First-principles data

Formula	Space group	Case	Functional	Work function φ [eV]
CoIn₂(100) surface	Fddd	6.4 Å film	PBEsol	4.14